Calculations on a surface Zn atom (bonded to 4 O; 1.3 Å below the adsorbate-free surface's top heavy atom; one of 3 alike) beside the adsorbed product of the step O-ZnEt* + O3 → O-Zn(CH2CH2-OOOH)* (earlier: ZnEt2 binds at O-H and loses Et as C2H6) on hydroxylated w-ZnO(0001) with a bridging OH coverage of 5.6 nm⁻² (adsorbate coverage of 0.92 per nm²) with r2SCAN ΔSCF on r2SCAN+rVV10 geometries (remark: its lab check passed, but had no case like this; the slab has an unscreened polarization field; the slab's own field lowers the top's lines by roughly 0.2 eV against the substrate's; the product may have lower forms) yield a Zn 2p3/2 binding energy shift relative to the substrate peak of 0.32 eV and a Zn 2p3/2 XPS shift due to initial-state effects, measured from the substrate's own peak of 0.22 eV.
With PBE0-D3(BJ), we obtain for gaseous SeH(OMe) a total dipole moment of 1.39 D, a HOMO eigenvalue of -6.79 eV, a computed HOMO–LUMO gap of 5.56 eV, a ZPE correction to the electronic energy of 129.5 kJ mol⁻¹, a S°(298 K) of 299 J/(mol K) and a harmonic vibrational frequency of the most intense IR band of 1077 cm^-1.
With LAK on r2SCAN geometries, we obtain for a Ga atom (neighbours O at 1.81, 1.83 and 1.88 Å; nearest metal Zn at 2.88 Å; 1.75 Å from the defect) with the most spin in its sphere at an O vacancy holding one H (charge 0; as H on metal; the missing O was bonded to 1 In, 1 Ga and 1 Zn; nearest metals Ga at 1.7 Å, In at 1.8 Å, Zn at 2.1 Å, Ga at 3.5 Å and Zn at 3.6 Å) in amorphous phase of In-Ga-Zn-O with 1:4:1 cation stoichiometry (remark: a learned potential made the glass; it may ionize in a larger cell; this form is never the stable one in HSE06) a s-projected atomic spin population (PAW sphere) of 0.063 electrons, a p contribution to the atom's net spin in its projector augmented-wave (PAW) sphere of 0.078 electrons and a d-orbital spin population in the atom's PAW sphere of 0.009 electrons.
Calculations on perovskite-type SrTiO₃ in which hafnium replaces 1 of the titanium atoms in 4 formula units ((001) epilayer with +1% strain along both in-plane directions, space group P1, referred to pseudocubic axes a ≤ b, monodomain, constant strain, 0 K) with LDA (remark: the same calculation in r2SCAN+rVV10 missed its lab check; for one orientation of the dopants; the cell is polar, so this may be a frozen ferroelectric's response; omits the quantum motion that keeps real SrTiO3 non-polar) yield an average static permittivity ⟨εs⟩ of 71.4, a static εr perpendicular to the film surface of 68.7, an εa(0) of 69.0, a static permittivity εb of 76.3 and a zero-frequency relative permittivity for E ∥ c of 68.7.
With rev-vdW-DF2, we obtain for CHCC adsorbed on Al/Ni-terminated NiAl(110) (remark: this method missed its lab check) an E_f (vs. CH₄(g), H₂(g)) of 5.10 eV.
With r2SCAN+rVV10, we obtain for the reaction SiH3(g) + H* → SiH4(g) (abstraction by a radical) at a surface Si atom on H-covered 4H-SiC(0001) (0.98 nm² simulation cell) a QTAIM (Bader) charge of the reacting H atom at the transition state of -0.52 e.
Calculations on V_{Si} in alpha-quartz SiO₂ (P3₂21) (q = -1, S = 1/2, approximately C1 symmetry) with PBEsol on HSE06 geometries (remark: this charge is never the stable one) yield a total spin population on the O atoms of 0.99 electrons and a total spin population on the Si atoms of 0.01 electrons.
With rev-vdW-DF2, we obtain for the transition state for diffusion of O into the Al-terminated θ-CuAl2(001) surface (1.4 O atoms per nm², between the lowest-energy surface and subsurface (depth ≤ 2.15 Å) sites) an O vibrational frequency (lower of two transverse modes, frozen lattice) of 387 cm^-1 and a higher of the two O vibrational frequencies perpendicular to the path (host atoms fixed) of 491 cm^-1.
With HSE06, we obtain for the (Feᵢ + Hᵢ) complex in c-Si (charge +2, spin 3/2, about Cs symmetry, nucleus: Si with 4 Si at 2.34 to 2.36 Å, 4.54 Å from the atom with the most spin) (remark: the isotropic part lacks core polarization) a ²⁹Si principal hyperfine coupling constant (smallest in magnitude) of -1.94 MHz, a ²⁹Si hyperfine parameter A2 (principal values ordered by magnitude) of -2.03 MHz and a ²⁹Si HF tensor principal value Aii (largest in magnitude) of -3.72 MHz.
Calculations on fluorinated monoclinic HfO₂(001) at 7.6 bridging F per square nanometre, following adsorption of 5.7 HF per square nanometre (in-plane supercell area: 1.05 nm2) with r2SCAN+rVV10 (remark: a rebuilt layer, which a real surface needn't reach; the starting surface has a lower form) yield a mean Bader charge before modification of surface Hf bonded to 1 F of the added atoms of 2.74 e, an avg. Bader partial charge, surface Hf carrying 1 added F, after modification of 2.81 e, an average length of intact back bonds to F and O before modification, for surface Hf that bonds to 1 added F of 2.107 Å and an average intact back-bond distance to F and O on the modified surface, for surface Hf coordinated by 1 added F of 2.145 Å.
With a collision-limit estimate on ωB97M(2)//PBE0-D3(BJ), we obtain for the gas-phase reaction Rh(allyl)(C2H4)2 → Rh(C2H4)2 + allyl (remark: not checked against measurements; far from the other functionals) a log10 of the upper limit to the high-pressure-limit rate constant (s⁻¹) at 200 °C of -13.2, a log10 of the upper limit to the high-pressure-limit rate constant (s⁻¹) at 300 °C of -7.5 and a log10 of the upper limit to the high-pressure-limit rate constant (s⁻¹) at 400 °C of -3.5.
Calculations on tetragonal P42/nmc HfO₂ with Y substituting 12.5% of the cation sites and charge-compensating vacancies on 3.12% of the O sites (Hf₂₈Y₄O₆₂ SQS supercell, one configuration, matched to the polar phase's (111) plane at 0% biaxial strain, own lowest-energy orientation) with r2SCAN (remark: not checked against measurements; the tetragonal cell is distorted, and is tetragonal only on average) yield a computed band-gap energy (counting any defect levels) of 4.87 eV.
With PBE0-D3(BJ) on r2SCAN+rVV10 geometries, we obtain for the reaction Si-N + NH3 → Si-NH2 + H-N of one molecule with one Si-N bond in vitreous Si₄O₅N₂ (bond selected as typical, Si–N distance 1.71 Å, first shell of 4 N for the attacked Si and 3 Si for the leaving N, Si–N–Si angles involving the bond 113°, 129°) (remark: barely checked against measurements; a learned potential made the glass; other bonds change too; probably about 0.2 eV too low, to judge by coupled cluster on molecules; the attacked bond doesn't fully break) an energy of the transition state with respect to the separated reactants (free molecule and glass) of 2.04 eV.
Calculations on the (3 3 -2) surface of WSi2 (C11b structure, unreconstructed, vicinal to (110), third lowest-energy edge termination in PBEsol at midway chemical potentials, whose least coordinated atom is W with 5 neighbours, with 1 fewer Si atom per period than the crystal and its terraces would have) with PBEsol (remark: not checked against measurements) yield a surface energy (chemical potentials midway between the pure elements' limits) of 3.06 J m-2.
Calculations on V_{Zr} in monoclinic ZrO₂ (charge -1, spin 1/2, about C1 symmetry, nucleus: O with 2 Zr at 1.92 to 1.97 Å, 2.57 Å from the atom with the most spin) with r2SCAN on HSE06 geometries (remark: the state is in doubt) yield an electric quadrupole interaction constant eQV_zz/h of O-17 of 1.24 MHz and a local spin population from Voronoi analysis of 0.025 electrons.
Calculations on a surface F atom (bonded to 2 Al; level with the surface's top heavy atom; one of 21 alike) of α-Al₂O₃ with a fluorinated (0001) facet carrying bridging fluorine at an areal density of 15.3 nm⁻² with PBEsol ΔSCF on r2SCAN+rVV10 geometries (remark: its lab check passed, but had no case like this) yield a F 1s XPS binding energy on the vacuum scale with single-line experimental calibration of 692.89 eV.
Calculations on the etch step *RuO + *F → RuOF(g) (the Ru is an adatom, and takes F from the terrace) on Ru(0001) whose terrace holds 4.0 F atoms per nm² (in-plane supercell area: 1.01 nm2) with RPBE//r2SCAN+rVV10 (remark: not checked against measurements; a structure isn't fully relaxed) yield a reaction energy to the most stable adsorbed product state found of -0.58 eV.
With r2SCAN+rVV10, we obtain for monoclinic (P21/c) Hf0.5Zr0.5O2 with Ti on 9.38% of the cation sites (stress-free, one quasi-random Zr15Hf14Ti3O64 cell) a mass per unit volume of 7.642 g/cm3 and an effective polar-mode frequency of 340 cm^-1.
With harmonic transition-state theory on rev-vdW-DF2, we obtain for the reaction AlH(EtCp)* → AlH* + (EtCp)* on Al/Ir-terminated IrAl(110) (remark: this method missed its lab check on barriers) a log10 k_fwd (s⁻¹) at 200 °C of 9.1, a log10 k_fwd (s⁻¹) at 300 °C of 9.9, a log10 k_fwd (s⁻¹) at 400 °C of 10.4 and a lg(k_rev/s⁻¹) at 300 °C, site-normalised, unit coverages of 9.2.
With RPBE ΔSCF on r2SCAN+rVV10 geometries, we obtain for a B atom (bonded to 3 Cl, and to Rh of the surface) of intact adsorbed BCl3 on clean Rh(111) surface (adsorbate coverage of 1.01 per nm²) (remark: its lab check passed, but had no case like this; at best metastable, as a reacted form is lower) a B 1s core-level binding energy relative to EF (calibrated against one experimental peak) of 191.21 eV.
Calculations on the decomposition of surface-bound CCO to surface-bound C2 and oxygen adatom on Co(0001) with RPBE//rev-vdW-DF2 yield an activation energy (Ea) relative to the adsorbed reactant state of 2.43 eV.
Calculations on gaseous Ru(allyl)Br(CO)⁻ (doublet, anion of: (allyl)bromo(carbonyl)ruthenium) with ωB97X-D3(BJ) yield a Br Hirshfeld spin population of 0.01 and an unpaired spin population on the carbon monoxide ligand from Hirshfeld analysis of -0.02.
Calculations on gaseous SiMe(SH) (name: methyl(sulfanyl)silicon) with ωB97M-V//ωB97X-D3(BJ) yield a multiplicity of the electronic ground state of 1.
Calculations on Si2H6 adsorbed on Si-terminated NiSi2(111) precovered with 3.3 acac per nm² (1.54 nm² cell, acac: acetylacetonate) with r2SCAN+rVV10//rev-vdW-DF2 (remark: the same calculation in rev-vdW-DF2 missed its lab check on clean surfaces) yield an E_ads (negative if bound) of -0.29 eV.